DFT results

DFT-PBEsol predicts that titanium gallium carbide (Ti4GaC3) [R-3m, No. 166] has a ρ(300 K) for 8 nm × 8 nm wire of 32.2 μΩ cm.

DFT-PBEsol predicts that NaNb2CS2 [P-3m1] has a ρ(300 K) for 8 nm × 8 nm wire of 52.3 μΩ cm.

DFT-PBEsol predicts that potassium rhodium arsenide (KRh2As2) [I4/mmm, No. 139] has a ρ(300 K) for 8 nm × 8 nm wire of 35.3 μΩ cm.

DFT-PBEsol gives Pd3Be [P4/mmm] a ρ(300 K) for 8 nm × 8 nm wire of 7.8 μΩ cm.

DFT-PBEsol predicts that Ca4LaN3 [R-3m] has a ρ(300 K) for 8 nm × 8 nm wire of 32.0 μΩ cm.

DFT-PBEsol predicts that the Zr-Ag-Bi compound Zr6AgBi2 [P-62m, No. 189] has a ρ(300 K) for 8 nm × 8 nm wire of 34.4 μΩ cm.

DFT-PBEsol predicts that YSbTe [P4/nmm, No. 129] has a ρ(300 K) for 8 nm × 8 nm wire of 53.1 μΩ cm.

DFT-PBEsol predicts that the Ba-Co-Ga-Al compound BaCo2Ga6Al3 [P6/mmm, No. 191] has a ρ(300 K) for 8 nm × 8 nm wire of 30.9 μΩ cm.

DFT-PBEsol predicts that scandium palladium hydride (ScPd5H4) [Cmmm, No. 65] has a ρ(300 K) for 8 nm × 8 nm wire of 40.6 μΩ cm.

DFT-PBEsol gives cerium thorium silicide (CeThSi4) [P6/mmm, No. 191] a ρ(300 K) for 8 nm × 8 nm wire of 24.8 μΩ cm.

DFT-PBEsol predicts that the Y-Ni compound YNi [Cmcm, No. 63] has a ρ(300 K) for 8 nm × 8 nm wire of 22.1 μΩ cm.

DFT-PBEsol gives niobium monohydride (NbH) [I-4m2, No. 119] a ρ(300 K) for 8 nm × 8 nm wire of 22.4 μΩ cm.

DFT-PBEsol predicts that the Y-Zn compound YZn2 [Imma, No. 74] has a ρ(300 K) for 8 nm × 8 nm wire of 36.4 μΩ cm.

DFT-PBEsol gives Hf2CN [R-3m, No. 166] a ρ(300 K) for 8 nm × 8 nm wire of 24.0 μΩ cm.

DFT-PBEsol predicts that LaNi2RuB2 [Cccm] has a ρ(300 K) for 8 nm × 8 nm wire of 39.8 μΩ cm.

DFT-PBEsol gives strontium gallium silicide (Sr2GaSi3) [P3m1, No. 156] a ρ(300 K) for 8 nm × 8 nm wire of 54.6 μΩ cm.

DFT-PBEsol gives lanthanum palladium phosphide (LaPdP) [P6_3/mmc, No. 194] a ρ(300 K) for 8 nm × 8 nm wire of 80.1 μΩ cm.

DFT-PBEsol predicts that MAX-phase Ti2GaN has a ρ(300 K) for 8 nm × 8 nm wire of 32.3 μΩ cm.

DFT-PBEsol predicts that the Mg-Rh-Al compound MgRh2Al [Fm-3m, No. 225] has a ρ(300 K) for 8 nm × 8 nm wire of 15.8 μΩ cm.

DFT-PBEsol gives Pt4SiH2 [P4/mmm, No. 123] a ρ(300 K) for 8 nm × 8 nm wire of 10.5 μΩ cm.

DFT-PBEsol predicts that the Pt-Zn compound Pt2Zn [I4/mmm, No. 139] has a ρ(300 K) for 8 nm × 8 nm wire of 8.7 μΩ cm.

DFT-PBEsol gives YCdSn [I4/mmm] a ρ(300 K) for 8 nm × 8 nm wire of 34.6 μΩ cm.

DFT-PBEsol predicts that zirconium niobium aluminum carbide (ZrNbAlC) [P-6m2, No. 187] has a ρ(300 K) for 8 nm × 8 nm wire of 49.7 μΩ cm.

DFT-PBEsol gives the Ta-Rh-Ir compound TaRh2Ir [P4/mmm, No. 123] a ρ(300 K) for 8 nm × 8 nm wire of 19.4 μΩ cm.